Within LAK on r2SCAN geometries, a Zn atom (bonded to 4 O at 1.92 to 1.99 Å) (the lower in coupling of 2 such) in a-In-Zn-O (cation ratio In:Zn = 1:3) (quenched structure 6, no defects) (remark: such values missed their lab check; a learned potential made the glass; the sign means little, as η is near 1) is found to have a C_Q (e²qQ/h) of ⁶⁷Zn of 9.2 MHz.
An O atom (bonded to 3 In and 1 Zn; 3.95 Å from the defect) at an O vacancy holding two H (charge +2; as one H on metal and a hydroxyl; the missing O was bonded to 4 Zn; nearest metals Zn at 1.9 Å, Zn at 1.9 Å, Zn at 2.0 Å, Zn at 2.0 Å and Ga at 3.6 Å) in amorphous In-Ga-Zn oxide (In:Ga:Zn = 5:1:6) was studied in r2SCAN (remark: such values missed their lab check; a learned potential made the glass), where its NQCC C_Q for ¹⁷O equals 1.93 MHz and its asymmetry parameter η of the electric field gradient tensor equals 0.78.
Within r2SCAN, PtAl2 (Fm-3m) (fluorite-type structure, in hydrostatic tension) is found to have a stiffness of the softest long-wavelength acoustic mode at 8% mean linear strain of 25.9 GPa and a stiffness of the softest long-wavelength acoustic mode at 10% mean linear strain of 23.6 GPa.
The reaction CBr4(g) → CBr3* + Br* (dissociative adsorption; CBr3 goes to the P atom and Br to the In atom) at two bonded surface atoms (bare In and bare P) on clean InP (111)A substrate with the (2×2) surface structure (1.80 nm² simulation cell) was studied in r2SCAN+rVV10, where its length of the newly formed C-P bond in the product equals 1.90 Å and its length of the newly formed Br-In bond in the product equals 2.57 Å.
The band of the Si-O stretch of OH bonded to Si (mixed with the motion of the slab's own bonds; 2 modes per cell) at the reacting site after the step O-H* + SiH2I2 → O-SiH2I* + HI on α-cristobalite SiO2(101) surface with 4.9 single silanol groups per nm² (slab model with a cell area of 1.6 nm²) was studied in r2SCAN+rVV10 (remark: such values missed their lab check in r2SCAN+rVV10; the product may have lower forms), where its harmonic vibrational frequency of the band's lowest mode equals 942 cm⁻¹, its highest harmonic normal-mode frequency within the band equals 962 cm⁻¹, its ω_harm for an E-field along the surface normal equals 947 cm⁻¹ and its harmonic IR band position for light polarized parallel to the surface equals 952 cm⁻¹.
The etch step PF3(g) → F (on 1 Ni) + PF2 (on 1 O), which forms POF2, where the POF2 is held as an anion (PF3 breaking its P-F bond) on bare NiO(100) surface (in-plane supercell area: 1.38 nm2) was studied in HSE06-D3(BJ)//r2SCAN+rVV10 (remark: not checked against measurements; no Hubbard U), where its ΔE‡ from an intermediate equals 1.04 eV, its E_TS − E_separated reactants equals 0.20 eV, its energy barrier of the back reaction from an intermediate equals 0.56 eV and its highest overall barrier between any state and a later state on the energy profile equals 1.04 eV.
Within r2SCAN ΔSCF, Be on Al's site next to Ge on Al's site in wurtzite AlN (P63mc) (charge 0, atom: Be with 4 N at 1.80 to 1.92 Å, part of the defect) (remark: such values missed their lab check, which had only other elements; functionals differ on Be's initial-state shifts) is found to have an initial-state term of ΔE_B(Be 1s) (reference: Be on the Al site, defect charge -1) of 0.53 eV and a core-hole screening contribution to the Be 1s binding-energy shift with respect to substitutional Be_Al with charge -1 of 0.04 eV.
Within PBEsol on HSE06 geometries, the V_Al–H_i complex in theta-Al2O3 (C2/m) (charge 0, spin 1, on the Al site with 4 O at a mean 1.77 Å, about C1 symmetry, nucleus: Al with 6 O at 1.81 to 1.97 Å, part of the defect, 3.53 Å from the atom with the most spin) (remark: the isotropic part lacks core polarization) is found to have a ²⁷Al isotropic hyperfine coupling constant of -9.59 MHz and a ²⁷Al dipolar hyperfine coupling b (A_∥ = a_iso + 2b) of 0.25 MHz.
A surface Ti atom (bonded to 5 O, and to N of the adsorbate; 1.6 Å below the adsorbate-free surface's top heavy atom) beside intact adsorbed aniline on OH-terminated anatase TiO2(001) (4.7 terminal OH nm⁻²) (coverage 0.78 × 10¹⁴ cm⁻²) was studied in r2SCAN ΔSCF on r2SCAN+rVV10 geometries (remark: the real surface's full reconstruction is left out; less sure for a transition metal in a compound), where its Ti 2p3/2 core-level shift excluding final-state screening, relative to the same line of the substrate equals -0.24 eV.
the reaction Ir(EtCp)(cod)* + O* → Ir(EtCp)* + cyclo[CH(O)CH2CH2CHCHCH2CH2CH]* on Ir(211) precovered with 7.7 O per nm² (1.82 nm² cell, cod: 1,5-cyclooctadiene) was studied in harmonic transition-state theory on optB88-vdW//rev-vdW-DF2 (remark: the same calculation in rev-vdW-DF2 missed its lab check on clean surfaces' barriers; the path may rise further; only an estimate, as no saddle converged; may be too fast, as any rise to the separated fragments isn't counted; further bonds break past the saddle), where its log10(k_f/s⁻¹) at 200 °C, per site at unit coverages equals -16.1, its log10(k_f/s⁻¹) at 300 °C, per site at unit coverages equals -10.7 and its log10(k_f/s⁻¹) at 400 °C, per site at unit coverages equals -6.8.
The ligand transfer O* + CF4 → O-CF3* + F*, which hands F to a top In atom (originally bonded to 5 O) on bare bixbyite In2O3(111) (1.78 nm² cell) was studied in transition-state theory on RPBE//r2SCAN+rVV10 (remark: not checked against measurements; the ligand ends on another atom), where its log10(rate/s⁻¹) per free site, from the gas at 1 Torr and 150 °C equals -31.4, its log10(rate/s⁻¹) per free site, from the gas at 1 Torr and 250 °C equals -25.0 and its log10(rate/s⁻¹) per free site, from the gas at 1 Torr and 350 °C equals -20.5.
the gas-phase reaction Ru(chd)(CO)2 + HOSiH2OSiH2OH → RuH(OSiH2OSiH2OH)(chd)(CO)2 (second reactant: a molecular model of a pair of neighbouring silanols; surface modeled: silica; chd: 1,3-cyclohexadiene) was studied in ωB97X-D3(BJ) (remark: the new group bends back onto the metal, which a surface may not allow), where its ΔZPE_rxn equals 2.7 kJ/mol.
the Si(OH)3-OSi(CH3)3 cluster (model of a silylated oxide or low-k film) undergoing Si-O bond scission by H3O⁺ acid hydrolysis in water (plus 3 explicit H2O, etchant conc. 1 M, proceeding associatively) was studied in ωB97M-V/SMD//B3LYP-D4 (remark: this method missed its lab check; probably too high, as the hydronium must stay beside the bond), where its ΔG(separated reactants → reactant complex) at 25 °C equals 29.9 kJ/mol, its Gibbs free energy of the intermediate (adduct) relative to the separated reactants at 25 °C equals 86.9 kJ/mol, its Gibbs free energy ΔG at 25 °C of the second transition state, in which the Si–O bond breaks and H is transferred, referenced to infinitely separated reactants equals 89.3 kJ/mol and its ΔG(separated reactants → product complex) at 25 °C equals 49.5 kJ/mol.
Within r2SCAN with half a core hole, an O atom (neighbours Ga at 1.96 Å (which has 6 O), Ga at 1.98 Å (5 O), In at 2.18 Å (6 O), In at 2.26 Å (5 O)) in a-In-Ga-O (cation ratio In:Ga = 1:2) (defect-free, melt-quenched sample 1, broadened by 1 eV, energy scale aligned to the experimental peak of ZnO) (remark: not checked against measurements; a learned potential made the glass) is found to have an oxygen K-edge photoabsorption cross section at peak 1 of 3 of 0.94 Mb, a σ_abs at O K-edge peak 2 of 3 of 0.98 Mb and an O K-edge absorption cross section at the 3rd of 3 peaks of 1.22 Mb.
Within transition-state theory on r2SCAN+rVV10, an adsorbed Ru monomer at a type-B step (triangular microfacet) on Os(0001) (remark: this method missed its lab check on barriers; functionals disagree on its spin) is found to have a terrace diffusion hop rate per path at 25 °C of 8100 s⁻¹, a terrace diffusion hop rate per path at 100 °C of 430000 s⁻¹, a terrace diffusion hop rate per path at 250 °C of 4e+07 s⁻¹ and a terrace diffusion hop rate per path at 400 °C of 5e+08 s⁻¹.
An O atom (bonded to 1 Ga and 3 Zn; 2.92 Å from the defect) at interstitial H (charge -1; as H on metal; nearest metals Zn at 1.7 Å, Zn at 1.9 Å, In at 2.3 Å, Ga at 2.4 Å and Zn at 3.1 Å) in amorphous In-Ga-Zn oxide (In:Ga:Zn = 5:1:3) was studied in LAK on r2SCAN geometries (remark: such values missed their lab check; a learned potential made the glass; usually not the lowest form at this charge; the sign means little, as η is near 1), where its NQCC C_Q for ¹⁷O equals -1.40 MHz.
Within r2SCAN+rVV10, the reaction SiH2(g) + CH3* → CH2(SiH3)* (insertion in a surface bond) at a surface Si atom on otherwise H-terminated 3C-SiC(001)-(2×1) surface (co-adsorbed H on an adjacent Si, slab supercell with 1.52 nm² surface area per side) (remark: not checked against measurements; a structure isn't fully relaxed) is found to have an E_TS − E(separated reactants) of 0.18 eV.
Within r2SCAN with HSE06 band edges, a P_Mg center in ordered Mg0.125Zn0.875Se (F-43m) (atomically ordered alloy, each species in equilibrium with its pure elemental phase) (remark: not checked against measurements) is found to have a formation energy with the Fermi level at midgap of 4.70 eV and a most stable charge state with the Fermi level at midgap of 1 e.
Within HISS, an O vacancy with added 2 H near the interface of amorphous Al2O3 on amorphous SiO2 (2.6 Å into the amorphous Al2O3 from interface 1) (remark: one site in one model; a nearby site is lower; a lower state of another sort isn't counted; a lower structure may be missing; the passivant doesn't stay bonded at the defect; includes a wider rearrangement of the stack; not checked against measurements) is found to have a passivation reaction energy at the midgap Fermi level of amorphous Al2O3, chemical potential set by H2 molecules (negative if exothermic) of -1.10 eV.
polar o-phase HfO2 (Pca2_1) doped with La on 6.25% of cation sites, with 1.56% of the O sites vacant for charge compensation and a further 1.56% vacant uncompensated (fully relaxed, one Hf30La2O62 SQS, uniform shift-across (SA) switching path through Pbcm, O passing through the cation planes) was studied in r2SCAN (remark: not checked against measurements; an electronic state is unsure; a structure wasn't relaxed in its final electronic state; sensitive to the k-mesh or electronic state), where its ferroelectric switching barrier equals 145.9 meV per formula unit and its total energy change on polarization reversal with the dopant configuration frozen equals -0.3 meV per formula unit.
Ca on Y's site next to N on O's site in cubic Y2O3 (Ia-3) (charge +2, spin 1, on the Y site with 6 O at a mean 2.28 Å, about C1 symmetry, nucleus: Y with 5 O at 2.16 to 2.31 Å and 1 N at 2.70 Å, 2.7 Å from the atom with the most spin) was studied in DD-PBE0 on HSE06 geometries, where its spin density integrated over the atom's Voronoi cell equals 0.012 electrons.
interstitial O in amorphous In-Zn-O with an In/Zn atomic ratio of 5/1 (at a site where it rests at charge 0 as a peroxide ion, with O bonded to In at 2.31 Å, In at 2.36 Å, In at 2.42 Å, and O bonded to Zn at 2.06 Å, In at 2.20 Å, In at 2.39 Å) was studied in HSE06 (remark: a learned potential made the glass; not checked against measurements, and a related check on crystals missed; a single hole may be bound too weakly; one site in one model; a lower form of another sort isn't counted), where its (0/-) CTL below the CBM equals -0.27 eV and its (-/2-) CTL below the CBM equals 0.86 eV.
A Mo_i center in rhombohedral Bi2Te3 (R-3m) was studied in r2SCAN+rVV10 (remark: this charge state isn't settled), where its nearest-neighbour Mo–Te distance, charge state +1 equals 2.77 Å.
Within binary-encounter-Bethe (BEB) theory on Hartree-Fock orbitals with an ωB97M-V threshold, gaseous PdCpH (name: (cyclopentadienyl)hydridopalladium) (remark: not checked against measurements) is found to have a σ_ion (total, electron impact, 50 eV) of 15.7 Å², a σ_ion (total, electron impact, 70 eV) of 16.6 Å², a σ_ion (total, electron impact, 100 eV) of 16.3 Å², a σ_ion (total, electron impact, 200 eV) of 13.2 Å², a σ_ion (total, electron impact, 500 eV) of 7.89 Å² and a σ_ion (total, electron impact, 1000 eV) of 4.83 Å².